Calculated properties

Compound & Symmetry & Case & Method & Remark & Result \\
\hline
HoPdIn & P-62m & - & DFT-r2SCAN & 4f moments left out & total magnetic moment per atom 0.00 Bohr magnetons per atom \\
half-Heusler CePdBi & - & - & r2SCAN+rVV10 & the magnetic order is undecided & largest site-resolved magnetic moment 0.98 Bohr magnetons; magnetic polarization J 0.00 T; magnetic energy difference ΔE = E_other − E_FM (lowest-energy other order) 0.0 meV per magnetic atom \\
monoclinic Cu₂HgSnSe₃S & Cm & H interstitial defect & the study of a defect (r2SCAN, against HSE06's band edges) & - & E_f(defect) at E_F = (E_V + E_C)/2 for the most favorable chemical potentials 1.09 eV \\
monoclinic Li₂Ba₂HfS₅ & C2/m & - & DD-r2SCANH with spin-orbit coupling & - & DD-r2SCANH minimum direct gap minus fundamental gap 0.34 eV \\
triclinic Sc₇IrMo₁₂O₄₈ & P1 & - & DFT-r2SCAN & - & formation enthalpy -2.54 eV atom⁻¹ \\
orthorhombic ScNbP & Pnma & - & DFT-r2SCAN & - & shear modulus μ 96 GPa; tensile modulus 236 GPa \\
rhombohedral La₂Ir₃Al & R3̄m & - & DFT-r2SCAN & - & minimum swap energy ΔE_swap over pairs of unlike atoms 1.22 eV \\
Ba24Mn7SbO40 & Imm2 & - & r2SCAN+U & the magnetic order is undecided & largest site-resolved magnetic moment 3.06 Bohr magnetons; magnetic polarization J 0.02 T; magnetic energy difference ΔE = E_other − E_FM (lowest-energy other order) -2 meV per magnetic atom \\
rhombohedral Gd₃YO₆ & R3̄ & (213̄4) surface & band alignment (HSE06, as a correction to r2SCAN) & about 0.3 eV more on a face of like energy & E_CBM − E_CBM(InP) at the HSE06 level 3.90 eV \\
rhombohedral Cr₈SnMo₇F₄₈ & R3̄ & - & r2SCAN+U & - & formation enthalpy -2.90 eV atom⁻¹ \\
tetragonal TaRuPd₂ & P4/mmm & (1 1 1) surface & DFT-r2SCAN & - & specific surface energy 2.21 J/m2 \\
maricite NaNiPO4 & Pnma & neutral O vacancy, O-rich & r2SCAN+U & - & formation enthalpy 4.83 eV \\